CdCu2GeSe3S [Cm]
functional: r2SCAN
second-order elastic constant C44: 35.2 GPa
second-order elastic constant C55: 35.9 GPa
second-order elastic constant C66: 16.0 GPa
second-order elastic constant C15: -0.6 GPa
second-order elastic constant C25: 0.3 GPa
second-order elastic constant C35: -0.8 GPa

GeI2 [P6_3mc]
functional: r2SCAN+rVV10 and r2SCAN
second-order elastic constant C11: 43.7 GPa
second-order elastic constant C12: 12.6 GPa
second-order elastic constant C13: 8.4 GPa
second-order elastic constant C33: 24.0 GPa
second-order elastic constant C44: 6.4 GPa